Simulation summary

Ta12Sn3Sb in Pmmm | r²SCAN | permittivity at 633 nm (ε1) 4.6 | permittivity at 633 nm (ε2) 27
ordered Sn0.5Ge0.5Se in P2_1/m | r2SCAN+rVV10 | absorption of a small sphere in water (400 to 700 nm) 7.9 μm²/μm³ | absorption of a small sphere in water (700 to 1350 nm) 1.7 μm²/μm³
La4ScTe5 in R-3m | r2SCAN+rVV10 | bulk modulus 62 GPa
C14H10N2OS in Pc | r2SCAN+rVV10 shifted to the HSE06 gap | calculated onset above band gap 0.02 eV | onset of direct absorption at 10 per μm 2.75 eV | direct absorption at 589 nm 0.00 per μm | efficiency of an ideal solar cell 0.5 μm thick by direct absorption 9.5 %
Zn11Sn in I4_1/amd | r²SCAN | interband ε2 (3 eV) 10 | interband ε2 (5 eV) 1.8
Sc4Co2Au in R-3m | r²SCAN | shear modulus 40.3 GPa | Young's modulus 104 GPa | Poisson ratio 0.29 | density 6.42 g/cm³ | hydrostatic bulk modulus 82.9 GPa | universal anisotropy index 0.77
Cr2RhPt in Pmm2 | r²SCAN | nearest neighbours (Cr–Pt) 2.67 Å | nearest neighbours (Cr–Rh) 2.67 Å
ordered K0.5Li0.5Se in I-42d | r2SCAN+rVV10 | calculated band gap 0.00 eV